{"formula": "carbon", "sg": "No. 227", "case": "uniaxial tension along [100] superimposed on a constant hydrostatic pressure of 4 GPa, other stress components relaxed, stress and strain relative to the hydrostatic state", "xc": "RPBE", "true stress in tension at 30% strain [GPa]": 195.9}
{"formula": "clean platinum (111) surface", "case": "reaction Ru(tmm)(CO)3 → C7H5O3Ru* + H* (by C-H scission; Ru(tmm)(CO)3 = tricarbonyl(trimethylenemethane)ruthenium) at a full inhibitor layer of acetylacetone (enol) (bound by Hacac → C5H7O2* + ½ H2; 2.4 per nm²), 1.67 nm² supercell", "xc": "optB88-vdW//r2SCAN+rVV10", "remark": "not checked against measurements", "ΔE‡ relative to the separated reactants [eV]": 2.18, "activation energy E_a referenced to the adsorbed state [eV]": 2.98, "TS energy on the inhibited surface relative to that on the uninhibited surface, each at its best site [eV]": 4.39, "reaction energy with the products still adsorbed, referenced to the separated reactants [eV]": 1.25}
{"formula": "β-gallia", "sg": "No. 12", "case": "Sr_Ga defect, most favourable atomic arrangement for each defect charge", "xc": "HSE06", "remark": "not checked against measurements", "ΔE_form at ε_vol = -1.5% (hydrostatic), q = -1, E_F at VBM [meV]": 308, "ΔE_form at ε_vol = +1.5% (hydrostatic), q = -1, E_F at VBM [meV]": -305, "strain-induced shift in formation energy under -2% in-plane biaxial strain on (001), q = -1, E_F = E_VBM [meV]": 637, "strain-induced shift in formation energy under +2% in-plane biaxial strain on (001), q = -1, E_F = E_VBM [meV]": -773, "formation energy change ΔE_form at the VBM for defect charge -1 (uniaxial stress ∥ [100], -1% strain) [meV]": 68, "formation energy change ΔE_form at the VBM for defect charge -1 (uniaxial stress ∥ [100], +1% strain) [meV]": -71}
{"formula": "the reaction NbF5* + H* → NbF4* + HF* on Si-terminated NbSi2(10-12)", "xc": "RPBE//rev-vdW-DF2", "remark": "this method puts whole depositions too far uphill", "reaction energy at infinite separation of the adsorbed species [eV]": 0.07}
{"formula": "palladium adatom on tungsten (110)", "xc": "RPBE", "remark": "the same calculation in r2SCAN+rVV10 missed its lab check on barriers", "hopping barrier along the easiest diffusion direction [eV]": 0.443}
{"formula": "extra zinc atom in amorphous SiO₂ with an OH content of one group per six Si atoms", "case": "in charge state +1, E_F = (E_VBM + E_CBM)/2, averaged over the most favourable site per cell", "xc": "r2SCAN", "remark": "not checked against measurements; the glass is a bond-switching model", "heat of solution relative to bulk Zn [eV]": 1.65, "solution energy (atomic Zn reference) [eV]": 0.18}
{"formula": "low-density amorphous structure of InGaZnO₄ at 5.53 grams per cubic centimetre", "case": "Ga atom (with a share of the trapped electrons; neighbours O at 1.89, 1.91 and 1.94 Å; nearest metal Zn at 2.55 Å; 1.39 Å from the defect) at an O vacancy (charge 0; the missing O was bonded to 2 In, 1 Ga and 1 Zn; nearest metals Ga at 1.4 Å, Zn at 1.6 Å, In at 2.5 Å, In at 2.9 Å and Ga at 3.1 Å)", "xc": "r2SCAN ΔSCF", "remark": "not checked against measurements; a learned potential made the glass", "Ga 2p core-level binding energy shift relative to the Ga average in the defect-free film [eV]": -0.28}
{"formula": "Ag at the Σ5 (210)[001] symmetric tilt grain boundary in bcc Mo", "case": "one solute atom per 0.89 nm²", "xc": "RPBE", "remark": "only its sign in r2SCAN was checked against measurements", "Rice-Wang embrittlement energy per solute atom, signed negative for embrittlers and positive for cohesion enhancers, solute not redistributed after cleavage [eV]": -0.48}
{"formula": "φ-AgIn₂", "sg": "No. 140", "case": "relaxed using the r2SCAN functional", "xc": "HSE06", "⟨v_F⟩ [×10⁵ m/s]": 14.4}
{"formula": "surface step BH₂OC(CF₃)(CHC(CF₃)(O))* → BHOC(CF₃)(CHC(CF₃)(O))* + H* on the Ir(111) surface", "xc": "harmonic transition-state theory on r2SCAN+rVV10//rev-vdW-DF2", "remark": "the same calculation in rev-vdW-DF2 missed its lab check on barriers; a bond is so stretched that an adsorbate may be little more than its pieces; the saddle has no imaginary mode on a rigid slab; the barrier may be too low, as DFT didn't follow the whole path; the barrier may be far too high, as the path may not begin at the reactant's lowest pose", "log10 of the forward rate constant in s⁻¹ at 200 °C": 9.0, "log10 of the forward rate constant in s⁻¹ at 300 °C": 9.6, "log10 of the forward rate constant in s⁻¹ at 400 °C": 10.1}
{"formula": "aqueous cleavage of the Ge-S bond of Ge(OH)3-SGeH3 (a cluster model of sulfur-passivated germanium) by HF2⁻", "case": "3 added explicit waters, c(etchant) = 1 mol/L, along the associative path", "xc": "ωB97M-V/SMD//B3LYP-D4", "remark": "this method missed its lab check", "ΔE_elec of the reactant complex vs. separated reactants [kJ/mol]": -62.9, "ΔE_elec of TS1 (Ge-F formation) vs. separated reactants [kJ/mol]": -26.4, "electronic energy of the intermediate (IM, adduct) relative to the separated-reactant asymptote [kJ/mol]": -49.4, "electronic energy ΔE of the second TS (rupture of the Ge–S bond) measured from the separated reactants [kJ/mol]": -3.3, "electronic energy ΔE of the product complex referenced to the free reactants [kJ/mol]": -62.5}
{"formula": "gas-phase formation of Mo(SiH₃)F₄ and HF from MoF₅ and SiH₄ by silylation", "xc": "PBE0-D3(BJ)//ωB97X-D3(BJ)", "remark": "not checked against measurements", "enthalpy change from reactants to products at 298 K [kJ/mol]": 57.8}
{"formula": "polar orthorhombic (Pca21) Hf₀.₅Zr₀.₅O₂ with Al on 6.25% of the cation sites and Ta on 6.25% of the cation sites", "case": "zero stress, single Hf₁₄Zr₁₄Al₂Ta₂O₆₄ SQS, homogeneous polarization switching via the tetragonal phase", "xc": "HSE06 on r2SCAN+rVV10 geometries", "remark": "the tetragonal structure is distorted", "calculated band-gap energy (at the transition state) [eV]": 5.42}
{"formula": "nickel", "sg": "No. 225", "case": "Heᵢ defect, ferromagnetic, most stable site, He next to 4 Ni, He taken from He gas", "xc": "r2SCAN on rescaled RPBE geometries", "remark": "not checked against measurements; this functional tends to overestimate metals' moments", "solution energy E_sol excluding zero-point energy [eV]": 4.75, "E_sol incl. RPBE ZPE [eV]": 4.83}
{"formula": "(0001)-oriented β-Si₃N₄ with 6.0 NH₂ and 6.0 NH surface species per nm²", "case": "band of the antisymmetric N-H stretch of hydrogen-bonded NH2 bonded to two Si (one mode per cell) at the reacting site after the step N-MoCl4* + NH3 → N-MoCl3(NH2)* + HCl (earlier: MoCl5 binds at N-H and loses Cl as HCl; one surface proton had also moved), cell area 1.5 nm²", "xc": "PBEsol", "remark": "the product may have lower forms", "bond length averaged over the stretching bonds [Å]": 1.078}
{"formula": "a-In–Ga–Zn–O with cation ratio In:Ga:Zn = 2:1:1", "case": "O atom (neighbours Ga at 1.86 Å (which has 4 O), Ga at 1.92 Å (4 O), In at 2.12 Å (6 O), In at 2.62 Å (6 O); 2.42 Å from the defect) at interstitial H (charge -1; as H on metal; nearest metals Ga at 1.9 Å, In at 2.0 Å, Zn at 2.5 Å, In at 3.0 Å and In at 3.1 Å)", "xc": "r2SCAN ΔSCF", "remark": "not checked against measurements; a learned potential made the glass; usually not the lowest form at this charge; without the cell's charged background, about 0.2 eV higher per unit of positive charge", "O 1s core-level binding energy shift relative to the O average in the defect-free film [eV]": 0.39}